Calculated properties

formula; system; theory; remark; result
R-stacked bilayer of trigonal prismatic MoS₂ with the top-layer anions directly above the bottom-layer metal atoms; 1 GPa pressure applied perpendicular to the layers, first letter is the lowest site, anion sites in capitals; optB86b-vdW; "not checked against measurements; sensitive to the choice of valence shells"; vertical distance between the nearest atomic planes of adjacent layers 2.924 angstrom
R-stacked bilayer of trigonal prismatic WSe₂ with the top-layer anions directly above the bottom-layer metal atoms; 1 GPa pressure applied perpendicular to the layers, first letter is the lowest site, anion sites in capitals; rev-vdW-DF2; "not checked against measurements; sensitive to the choice of valence shells"; vertical distance between the nearest atomic planes of adjacent layers 3.065 angstrom
double-layer α-In₂Se₃ with an AcBbA lower layer (4-fold side up) and a BcCaB upper layer (4-fold side down); +2% equibiaxial strain, bottom-up stacking notation, uppercase anions; rev-vdW-DF2; "not checked against measurements; a layer's own planes slip at some shifts, so it may keep its form only by symmetry; sensitive to the choice of valence shells"; vertical distance between the nearest atomic planes of adjacent layers 3.001 angstrom
2L H-MoTe₂ (parallel, AbA BcB); -4% equibiaxial strain, bottom-up stacking notation, uppercase anions; rev-vdW-DF2; "not checked against measurements; sensitive to the choice of valence shells"; vertical distance between the nearest atomic planes of adjacent layers 3.536 angstrom
0°-aligned SnS₂-on-GaSe heterobilayer with AbbA-BcA stacking order; stacking sequence read from the bottom up, capital letters denote anions, lattice-matched by strain; DFT (LDA); not checked against measurements; "vertical distance between the nearest atomic planes of adjacent layers 2.927 angstrom; electrostatic potential difference (vacuum above minus vacuum below) -170.6 mV; rigid-layer shear (C) mode frequency 18.5 cm^-1; interlayer breathing mode of rigid layers 30.7 cm^-1"
an antiparallel bilayer of PtSe2 on GaSe in AbbA BaC stacking; sites lettered from the bottom, anions in capitals, strained to a common lattice; r²SCAN+rVV10; not checked against measurements; "vertical distance between the nearest atomic planes of adjacent layers 3.234 angstrom; electrostatic potential difference (vacuum above minus vacuum below) -113.2 mV; rigid-layer shear (C) mode frequency 12.9 cm^-1; interlayer breathing mode of rigid layers 25.1 cm^-1; electron transfer from the bottom layer to the top layer 3.27 ×10¹² cm⁻²"
bilayer of α-In2Se3-type Ga2S3 (fourfold side down) on α-In2Se3-type Ga2S3 (fourfold side up) in AcBbA BaAcB stacking; site order: bottom to top, uppercase = anion; DFT (LDA); not checked against measurements; "vertical distance between the nearest atomic planes of adjacent layers 3.067 angstrom; rigid-layer shear (C) mode frequency 15.2 cm^-1; interlayer breathing mode of rigid layers 28.7 cm^-1"
a parallel bilayer of BN in Ab Bc stacking; under a vertical pressure of 8 GPa, sites lettered from the bottom, anions in capitals; DFT (LDA); not checked against measurements; "vertical distance between the nearest atomic planes of adjacent layers 2.839 angstrom; electrostatic potential difference (vacuum above minus vacuum below) 368.8 mV; rigid-layer shear (C) mode frequency 66.0 cm^-1; interlayer breathing mode of rigid layers 167.2 cm^-1; ⟨φ⟩_top − ⟨φ⟩_bottom (layer averages of the electrostatic potential at the atoms) 357.5 mV"
parallel-aligned InSe homobilayer with AbbA-BccB stacking order; -4% equibiaxial strain, bottom-up stacking notation, uppercase anions; optB86b-vdW; "not checked against measurements; sensitive to the choice of valence shells"; vertical distance between the nearest atomic planes of adjacent layers 3.088 angstrom
MoS₂–WS₂ bilayer stacked AbA–BaB with the upper WS₂ layer rotated in plane by 180°; stacking sequence read from the bottom up, capital letters denote anions, lattice-matched by strain; DFT (LDA); not checked against measurements; "vertical distance between the nearest atomic planes of adjacent layers 2.934 angstrom; electrostatic potential difference (vacuum above minus vacuum below) 40.7 mV; rigid-layer shear (C) mode frequency 22.8 cm^-1; interlayer breathing mode of rigid layers 36.3 cm^-1"
AbC AcB-stacked antiparallel bilayer HfSe₂; +2% equibiaxial strain, bottom-up stacking notation, uppercase anions; optB86b-vdW; "not checked against measurements; sensitive to the choice of valence shells"; vertical distance between the nearest atomic planes of adjacent layers 3.122 angstrom
a bilayer of WSSe (Se-W-S from the bottom) on WSe2 in AbA BcB stacking; sites lettered from the bottom, anions in capitals, strained to a common lattice; r²SCAN+rVV10; not checked against measurements; "vertical distance between the nearest atomic planes of adjacent layers 3.313 angstrom; electrostatic potential difference (vacuum above minus vacuum below) -743.5 mV; rigid-layer shear (C) mode frequency 13.9 cm^-1; interlayer breathing mode of rigid layers 25.1 cm^-1; electron transfer from the bottom layer to the top layer 1.12 ×10¹² cm⁻²"